Simulation summary

## CaCu2Sn2 (space group C2/m)
hybrid DFT (HSE06) results
density of states within about 0.2 eV of the Fermi level: 0.280 states/eV per atom
shear modulus (Hill average): 31.05 GPa
Young's modulus (Hill average): 80.17 GPa
Poisson's ratio (Hill average): 0.291
longitudinal speed of sound in a polycrystal: 4.100 km/s
transverse speed of sound in a polycrystal: 2.227 km/s

## CaAuPdGe2 (space group I-4m2)
r2SCAN+rVV10 results
density of states within about 0.2 eV of the Fermi level: 0.417 states/eV per atom

## Au2CuNiTi2Zn2 (space group P-4m2)
DFT-LDA results
density of states within about 0.2 eV of the Fermi level: 0.673 states/eV per atom

## Ag2CaMg2 (space group I4/mmm), -1% (100) biaxial strain
SCAN results
density of states within about 0.2 eV of the Fermi level: 0.457 states/eV per atom

## Ta4C (space group I41/amd), on the lattice of V4C
DFT (r2SCAN) results
density of states within about 0.2 eV of the Fermi level: 0.532 states/eV per atom

## AuNi2Sr2 (space group Immm)
DFT (PBEsol) results
density of states within about 0.2 eV of the Fermi level: 0.546 states/eV per atom
shear modulus (Hill average): 28.30 GPa
Young's modulus (Hill average): 74.28 GPa
Drude plasma energy (mean over directions): 3.429 eV
resistivity times mean free path, ρλ (mean over directions): 18.74 10⁻¹⁶ Ω m²
Poisson's ratio (Hill average): 0.312

## Al2CdGaZn (space group I4mm)
DFT (r2SCAN) results
density of states within about 0.2 eV of the Fermi level: 0.223 states/eV per atom
Drude plasma energy (mean over directions): 7.113 eV
Drude plasma energy (in the basal plane): 8.044 eV
Drude plasma energy (along c): 4.731 eV
resistivity times mean free path, ρλ (mean over directions): 12.68 10⁻¹⁶ Ω m²
resistivity times mean free path, ρλ (in the basal plane): 9.916 10⁻¹⁶ Ω m²

## CaPtBN (space group P4/nmm)
DFT-LDA results
density of states within about 0.2 eV of the Fermi level: 0.145 states/eV per atom

## Y2Si3 (space group Imm2)
DFT (PBEsol) results
density of states within about 0.2 eV of the Fermi level: 0.341 states/eV per atom
shear modulus (Hill average): 39.79 GPa
Young's modulus (Hill average): 103.1 GPa
Drude plasma energy (mean over directions): 2.602 eV
resistivity times mean free path, ρλ (mean over directions): 32.65 10⁻¹⁶ Ω m²
Poisson's ratio (Hill average): 0.295

## ordered Ta0.5Nb0.5C (space group R3m)
BEEF-vdW results
density of states within about 0.2 eV of the Fermi level: 0.099 states/eV per atom

## Cu5Sn (space group R32)
mBEEF results
density of states within about 0.2 eV of the Fermi level: 0.275 states/eV per atom

## La3GeS2 (space group P-3m1)
DFT (r2SCAN) results
density of states within about 0.2 eV of the Fermi level: 0.383 states/eV per atom
Drude plasma energy (mean over directions): 3.220 eV
Drude plasma energy (in the basal plane): 3.195 eV
Drude plasma energy (along c): 3.270 eV
resistivity times mean free path, ρλ (mean over directions): 24.74 10⁻¹⁶ Ω m²
resistivity times mean free path, ρλ (in the basal plane): 25.25 10⁻¹⁶ Ω m²

## Fe3Ni2Pt (space group P3m1)
PBEsol+SOC results
density of states within about 0.2 eV of the Fermi level: 0.994 states/eV per atom
largest spin moment on one atom: 2.734 μB
largest orbital moment on one atom, in size: 0.087 μB

## ordered ScAs0.25Sb0.75 (space group Cmmm)
DFT-LDA results
density of states within about 0.2 eV of the Fermi level: 0.186 states/eV per atom

## Hf2TiTe6 (space group C2/m)
DFT-LDA results
density of states within about 0.2 eV of the Fermi level: 0.370 states/eV per atom

## CuGePS (space group R3m), [1-100]–[11-20] shear strain: +1.12%
DFT (r2SCAN) results
density of states within about 0.2 eV of the Fermi level: 0.041 states/eV per atom
energy relative to the unstrained cell: 0.325 meV/atom
shear stress: 0.491 GPa

## VS2 (space group R-3m), -0.8% biaxial strain in the (0001) plane
DFT-LDA results
density of states within about 0.2 eV of the Fermi level: 0.719 states/eV per atom
mean Fermi velocity: 3.134 10⁵ m/s
largest spin moment on one atom: 0.000 μB
energy relative to the unstrained cell: 1.347 meV/atom
mean in-plane stress, positive in tension: -1.807 GPa

## SrScAu2Ga2 (space group P-3m1), on the lattice of SrYAu2Ga2
DFT (r2SCAN) results
density of states within about 0.2 eV of the Fermi level: 0.436 states/eV per atom

## ordered Nb2In0.5Ga0.5 (space group C2/m)
WC results
density of states within about 0.2 eV of the Fermi level: 0.961 states/eV per atom

## CoIrV (space group P63/mmc), +0.75% (0001) biaxial strain
hybrid DFT (HSE06) results
density of states within about 0.2 eV of the Fermi level: 0.433 states/eV per atom
energy relative to the unstrained cell: 2.671 meV/atom
mean in-plane stress, positive in tension: 4.925 GPa

## NbTaV (space group Imma), [100]–[001] shear strain: +4.5%
DFT-LDA results
density of states within about 0.2 eV of the Fermi level: 1.297 states/eV per atom

## Ga2Sc (space group Cmcm)
DFT (r2SCAN) results
density of states within about 0.2 eV of the Fermi level: 0.511 states/eV per atom

## Br3OW (space group C2/m), uniaxial [100] strain of -1%
vdW-DF-cx results
density of states within about 0.2 eV of the Fermi level: 0.971 states/eV per atom
energy relative to the unstrained cell: 0.164 meV/atom
uniaxial stress, positive in tension: -0.289 GPa

## N2Zr3 (space group R-3m), pressurized to 4.5 GPa
revTPSS results
density of states within about 0.2 eV of the Fermi level: 0.501 states/eV per atom